Calculated properties

With r²SCAN+rVV10, we obtain for Ru-99 Mossbauer data on orthorhombic Y₅RuSb₂ (space group #62) an isomer shift against Ru metal (Ru) of 0.33 mm/s, a quadrupole coupling (Ru) of 0.54 mm/s, a field gradient Vzz (Ru) of 6.95 ×10²¹ V/m² and a field gradient's asymmetry (Ru) of 0.34. Calculations on monoclinic C₁₄H₉ClN₂ (space group #4) with r²SCAN+rVV10 yield a mean electron effective mass of 12.00 electron masses. Calculations on tetragonal AgCuZnGeTe₄ (space group #82) with r²SCAN+rVV10 yield a sunlight absorbed by an opaque piece of 68 %, a daylight through a 10 nm film of 55 %, a width of hyperbolic range of 0.00 eV and a mean interband ε2 from 800 to 2500 nm of 7.5. Calculations on monoclinic CsCdIBr₂ (space group #11) with r²SCAN+rVV10 yield a nearest neighbours (Cd–Br) of 2.56 Å, a nearest neighbours (Cd–I) of 2.73 Å and a nearest neighbours (Cs–Br) of 3.61 Å. With r2SCAN, we obtain for stillwellite-type BaBAsO₅ a gap slope with pressure of 35.5 meV/GPa, a theoretical gap slope with log volume of -2.94 eV, a theoretical least direct gap slope with log volume of -2.94 eV and a hydrostatic bulk modulus of 82.8 GPa. Calculations on triclinic C₂₂H₃₀N₄O₆ (space group #2) with r²SCAN+rVV10 yield an elastic constant (C44) of 5.0 GPa, an elastic constant (C55) of 9.2 GPa, an elastic constant (C66) of 6.9 GPa, an elastic constant (C14) of 1.6 GPa, an elastic constant (C15) of -3.3 GPa and an elastic constant (C16) of -2.8 GPa. Calculations on cubic La₇Sb (space group #225) with r2SCAN yield a volume of 33 Å³ per atom. Calculations on Ca3Pd4 (space group R-3) with r2SCAN yield a shear modulus of 10.3 GPa, a Young's modulus of 29.3 GPa, a Poisson ratio of 0.42, a density of 6.28 g/cm³, a hydrostatic bulk modulus of 56.5 GPa and a universal anisotropy index of 2.6.